DFT results

When a thin (100)-oriented layer of Pt$_2$Al (~11 Å thick, outermost Pt replaced by Pd) is calculated with hybrid DFT (HSE06), the near-Fermi-level density of states (DOS, window half-width ≈ 0.2 eV) is 0.245 states/eV per atom.
When a (110)-oriented surface of cubic WCrFeAl [F$\bar{4}$3m] (thickness t = 4.1 Å) is calculated with DFT (r2SCAN), the near-Fermi-level density of states (DOS, window half-width ≈ 0.2 eV) is 0.669 states/eV per atom, the spin polarization ratio near the Fermi energy is 13.45 % and the maximum local spin moment is 2.865 μ_B.